Simulation summary

Task: estimate the ωB97M-V/C-PCM//B3LYP-D4 result for the reaction in water in which HO2⁻ retains its O–O bond while cleaving the In–O bond of an In(OH)2(H2O)-OIn(OH)2(H2O) cluster used to model In2O3 (3 additional explicit waters, etchant concentration 1 mol/L, via initial coordination of the entering group to the metal) (remark: this method missed its lab check; the metal has fewer neighbors than in many solids, so may react far more easily than its film; the metal may hold too few waters; ωB97M-V's barriers on metals are below measured ones; forms with a further bridge, which can be much lower, were left out).
Answer: Δ‡G at 25 °C (greatest increase from the reactants or any preceding local minimum) 46.1 kJ mol⁻¹ and log10 of the Eyring rate constant per bond (s⁻¹) at 25 °C and 1 M etchant 4.7

Q: What does LC-ωPBE-D3(BJ)/SMD//B3LYP-D4 give for the Si-N cleavage reaction in the SiN_x wet etch by aqueous HF (model cluster Si(NHSiH3)F2-NHSiH3) (microsolvated by 3 extra waters, 1 mol/L etchant, associative route, not the most favorable path found) (remark: this method missed its lab check; ωB97M-V's Si-N barriers are far below those from measured etch rates)?
A: The Δ‡G at 25 °C (greatest increase from the reactants or any preceding local minimum) is 43.0 kJ mol⁻¹.